orthorhombic CTe₂ (carbon ditelluride) (space group Pbcn, orthorhombic) ((001)-plane biaxial strain: -1.2%) was studied in DD-PBE0, where its theoretical minimum vertical band gap equals 1.705 eV.
monoclinic C₆H₈N₂O₂Se (space group P2₁/c, monoclinic) (at the lattice parameters of C₆H₈N₂O₂S) was studied in HISS, where its theoretical minimum vertical band gap equals 4.150 eV.
tetragonal NaCu₂VTe₄ (space group P4̄2m, tetragonal) was studied in DFT-HSE06, where its theoretical minimum vertical band gap equals 1.473 eV and its hole eff. mass (directional harmonic avg.) equals 0.466 m0.
trigonal SrB₂F₈ (space group P3̄m1, trigonal) was studied in MN15-L, where its theoretical minimum vertical band gap equals 7.825 eV.